Calculated properties

SCAN gives A15 V3Au (Pm-3n) a formation enthalpy of -0.24 eV atom⁻¹.
DFT (r2SCAN) predicts that cubic BeSe2 (Pa-3) has a wavenumber of the lowest-lying optical phonon at the Brillouin zone centre (negative if imaginary) of 109.8 1/cm and a birefringence Δn (n_e − n_o) of 0.000.
TM gives cubic Ti4O (Pm-3m) (fixed Zr4O cell) a density of electronic states g(E) within roughly 0.2 eV on either side of the Fermi level of 0.948 states/eV per atom.
MS2 gives tetragonal VO (P4/nmm) a density of electronic states g(E) within roughly 0.2 eV on either side of the Fermi level of 0.659 states/eV per atom and a mean Fermi speed of 3.869 10⁵ m/s.
MACE-MPA-0 (machine-learned potential) predicts that In4NAs3 (P3m1) has a volume of 25.9 Å3/atom.
PET-OMat-S (machine-learned potential) predicts that orthorhombic MnCrB2 (Amm2) has a volume of 8.3 Å3/atom.
SevenNet-l3i5 (machine-learned potential) predicts that tetragonal YLi5F8 (I-4m2) has a K_0 of 67 GPa.
DFT (LDA) gives rhombohedral MgGeN2 (R-3m) a Hill shear modulus of 165.0 GPa, an aggregate Young's modulus Y (VRH) of 394.2 GPa, a maximum phonon frequency at Γ (simulation cell) of 687.4 1/cm, a Poisson's ratio (Voigt–Reuss–Hill average) of 0.195, an isotropic aggregate V_P of 8.844 km/s and a shear sound speed (polycrystalline) of 5.445 km/s.
PBEsol+DMFT predicts that WMoGe4 (P4/mmm) has a largest long-lived d-shell local moment in the paramagnetic state of 0.034 Bohr magnetons, a largest instantaneous d-shell moment m_inst of 1.711 Bohr magnetons and a quasiparticle mass enhancement 1/Z of 1.039.
MACE-MPA-0 (machine-learned potential) gives monoclinic LaSc3Se4O4 (C2) a K_0 of 97 GPa.
SevenNet-0 (machine-learned potential) gives rhombohedral KHI2 (R-3m) (remark: doubtful: it relaxed to a cell whose proportions differ from the given one's by over 8%) a volume of 50.4 Å3/atom.
GW (G₀W₀@HSE06) predicts that monoclinic AlGa3Se4Te2 (Cm) has a calculated direct gap E_g,dir of 2.308 eV.